Simulation summary

formula & space group & system & functional & result \\
\hline
Ti$_{5}$V$_{2}$MnFe$_{16}$Si$_{8}$ & I4/mmm & double counting: fixed, bands: r2scan, kelvin: 600 & r²SCAN+DMFT at 600 K with a fixed double counting & sensitivity of the electrical resistivity to a factor-of-ten decrease in the assumed scattering rate 60 % \\
CuNi3O6 & Cmmm & - & r²SCAN+DMFT at 600 K & sensitivity of the electrical resistivity to a factor-of-ten decrease in the assumed scattering rate 43 %; paramagnetic DMFT electronic thermal conductivity at 600 K 6.4 W/m·K \\
CoTe & P4/nmm & double counting: fixed, bands: r2scan, kelvin: 600 & r²SCAN+DMFT at 600 K with a fixed double counting & sensitivity of the electrical resistivity to a factor-of-ten decrease in the assumed scattering rate 78 % \\
VO$_{2}$ & Pbcn & j: 0.9, double counting: following, bands: r2scan, kelvin: 600 & r²SCAN+DMFT at 600 K with J = 0.9 eV & sensitivity of the electrical resistivity to a factor-of-ten decrease in the assumed scattering rate 11 %; paramagnetic DMFT electronic thermal conductivity at 600 K 2.8 W/m·K \\
Ru$_{2}$O$_{3}$F & Amm2 & double counting: following, bands: r2scan, kelvin: 600 & r²SCAN+DMFT at 600 K & sensitivity of the electrical resistivity to a factor-of-ten decrease in the assumed scattering rate 67 % \\
CuAl2-type FeSn$_{2}$ & - & double counting: fixed, bands: r2scan, kelvin: 600 & r²SCAN+DMFT at 600 K with a fixed double counting & sensitivity of the electrical resistivity to a factor-of-ten decrease in the assumed scattering rate 14 %; paramagnetic DMFT electronic thermal conductivity at 600 K 10.8 W/m·K \\
Fe3Ni3B2 & P21 & - & r²SCAN+DMFT at 600 K with a fixed double counting & sensitivity of the electrical resistivity to a factor-of-ten decrease in the assumed scattering rate 2 %; S²σ (paramagnetic, DMFT, T = 600 K) 0.2 μW/(cm K²); electron thermal conductivity at 600 K from dynamical mean-field theory 10.9 W/m·K \\
CrPt$_{2}$ & Immm & double counting: fixed, bands: r2scan, kelvin: 600 & r²SCAN+DMFT at 600 K with a fixed double counting & sensitivity of the electrical resistivity to a factor-of-ten decrease in the assumed scattering rate 29 %; S²σ (paramagnetic, DMFT, T = 600 K) 0.1 μW/(cm K²); paramagnetic DMFT electronic thermal conductivity at 600 K 23.9 W/m·K \\